Computed values

Formula; Symmetry; Case; Functional; Remark; Result
germanium; -; substitutional Fe, at the measured lattice, charge -2, spin 2, about D2d symmetry, nucleus: Ge with 4 Ge at 2.44 to 2.45 Å, 6.18 Å from the atom with the most spin, mean of 8 alike; r2SCAN on HSE06 geometries; -; atomic spin population (Voronoi partitioning) 0.015 electrons
beta-silicon nitride; -; Ag interstitial, charge 0, spin 1/2, about C3h symmetry, nucleus: Si with 4 N at 1.72 to 1.77 Å, 2.71 Å from the atom with the most spin, mean of 3 alike; PBEsol on HSE06 geometries; -; atomic spin population (Voronoi partitioning) 0.016 electrons
cubic Y2O3; Ia-3; vacancy of O next to a vacancy of Y, charge 0, spin 1/2, on the Y site with 6 O at a mean 2.28 Å, about C1 symmetry, nucleus: Y with 6 O at 2.19 to 2.32 Å, 2.28 Å from the atom with the most spin; PBEsol on HSE06 geometries; this charge is never the stable one; atomic spin population (Voronoi partitioning) -0.011 electrons
monoclinic zirconium dioxide; -; Nb substituting for Zr, charge 0, spin 1/2, about C1 symmetry, nucleus: O with 1 Nb at 2.13 Å and 3 Zr at 2.16 to 2.27 Å, 2.13 Å from the atom with the most spin; r2SCAN on HSE06 geometries; -; atomic spin population (Voronoi partitioning) 0.025 electrons
4H-silicon carbide; -; P substituting for Si adjacent to vanadium substituting for Si, 4H polytype, charge +1, spin 1/2, on the quasi-cubic site of Si and the quasi-cubic site of Si, about C1 symmetry, nucleus: P with 4 C at 1.78 to 1.82 Å, part of the defect, 3.12 Å from the atom with the most spin; HSE; -; "atomic spin population (Voronoi partitioning) 0.009 electrons; s-projected spin magnetization within the atom's PAW sphere 0.004 electrons; atomic p spin population ρp (PAW sphere) 0.007 electrons; integrated d spin density inside the atomic PAW sphere -0.001 electrons"
hafnon (hafnium silicate); -; Co substituting for Hf, charge -1, spin 2, about C2v symmetry, nucleus: Hf with 8 O at 2.10 to 2.28 Å, 3.49 Å from the atom with the most spin, mean of 2 alike; DD-PBE0 on HSE06 geometries; -; atomic spin population (Voronoi partitioning) 0.001 electrons
gallium nitride; -; Hg substituting for Ga, charge +1, spin 1, about Cs symmetry, nucleus: Hg with 4 N at 2.12 to 2.29 Å, part of the defect, 2.28 Å from the atom with the most spin; r2SCAN on HSE06 geometries; -; atomic spin population (Voronoi partitioning) 0.139 electrons
hafnia; Pca21; C–Si complex (C_O–Si_Hf), charge -1, spin 1/2, on the O site with 4 Hf at a mean 2.18 Å, about C1 symmetry, nucleus: Hf with 6 O at 2.05 to 2.29 Å and 1 C at 2.42 Å, 2.42 Å from the atom with the most spin; HSE; "this charge is never the stable one; the electron may be partly the host's own"; "atomic spin population (Voronoi partitioning) 0.007 electrons; integrated d spin density inside the atomic PAW sphere 0.005 electrons"
HfZrO4; Pc; Si on Hf's site next to W on Hf's site, polar orthorhombic phase, Hf and Zr in alternate (001) planes, charge +1, spin 1/2, about C1 symmetry, nucleus: Zr with 7 O at 2.05 to 2.26 Å, 3.38 Å from the atom with the most spin; HSE; -; "atomic spin population (Voronoi partitioning) 0.005 electrons; s-projected spin magnetization within the atom's PAW sphere 0.003 electrons; integrated d spin density inside the atomic PAW sphere 0.003 electrons"
rutile GeO2; P42/mnm; Fe on Ge's site, charge +1, spin 3/2, about D2h symmetry, nucleus: Fe with 6 O at 1.84 to 1.88 Å, part of the defect and with the most spin; r2SCAN on HSE06 geometries; -; atomic spin population (Voronoi partitioning) 2.513 electrons
diamond cubic Si; Fd-3m; S on Si's site next to S on Si's site, charge +1, spin 1/2, about D3d symmetry, nucleus: Si with 4 Si at 2.35 to 2.37 Å, 2.36 Å from the atom with the most spin, mean of 12 alike; DD-PBE0 on HSE06 geometries; "probably depends on the cell's size; sensitive to the k-mesh"; atomic spin population (Voronoi partitioning) 0.010 electrons
gallium phosphide; -; Si–Te complex (Si_Ga–Te_P), charge +1, spin 1/2, about C3v symmetry, nucleus: Si with 3 P at 2.24 Å and 1 Te at 2.87 Å, part of the defect and with the most spin; r2SCAN on HSE06 geometries; this charge is never the stable one; atomic spin population (Voronoi partitioning) 0.409 electrons
gallium arsenide; -; As–Ga complex (As_Ga–Ga_As), charge -1, spin 1/2, about C3v symmetry, nucleus: Ga with 4 As at 2.44 to 2.46 Å, 2.46 Å from the atom with the most spin, mean of 6 alike; r2SCAN on HSE06 geometries; this charge is never the stable one; atomic spin population (Voronoi partitioning) 0.015 electrons
A-lanthana; -; Y–O complex (Y_La–O_i), charge -1, spin 1/2, about Cs symmetry, nucleus: La with 8 O at 2.37 to 3.21 Å, 2.39 Å from the atom with the most spin, mean of 2 alike; r2SCAN on HSE06 geometries; this charge is never the stable one; atomic spin population (Voronoi partitioning) -0.009 electrons
indium phosphide; -; P–P complex (P_In–P_In), charge -1, spin 1/2, about C1 symmetry, nucleus: In with 4 P at 2.55 to 2.58 Å, 3.83 Å from the atom with the most spin; HSE; this charge is never the stable one; "atomic spin population (Voronoi partitioning) 0.020 electrons; s-projected spin magnetization within the atom's PAW sphere 0.007 electrons; atomic p spin population ρp (PAW sphere) 0.007 electrons; integrated d spin density inside the atomic PAW sphere 0.004 electrons"
aluminum nitride; -; Zr–vacancy complex (Zr_Al–V_N), charge 0, spin 1, about Cs symmetry, nucleus: Al with 4 N at 1.88 to 1.90 Å, 3.31 Å from the atom with the most spin, mean of 2 alike; DD-PBE0 on HSE06 geometries; -; atomic spin population (Voronoi partitioning) 0.003 electrons
C; Fd-3m; As on C's site next to Mg on C's site, charge 0, spin 1/2, about C3v symmetry, nucleus: C with 4 C at 1.49 to 1.55 Å, 4.84 Å from the atom with the most spin, mean of 3 alike; r2SCAN on HSE06 geometries; -; atomic spin population (Voronoi partitioning) 0.007 electrons
rutile titanium dioxide; P42/mnm; Ru substituting for Ti, charge +3, spin 1/2, about Cs symmetry, nucleus: Ru with 6 O at 1.74 to 2.13 Å, part of the defect and with the most spin; HSE; -; "atomic spin population (Voronoi partitioning) 0.748 electrons; s-projected spin magnetization within the atom's PAW sphere 0.003 electrons; atomic p spin population ρp (PAW sphere) 0.002 electrons; integrated d spin density inside the atomic PAW sphere 0.749 electrons"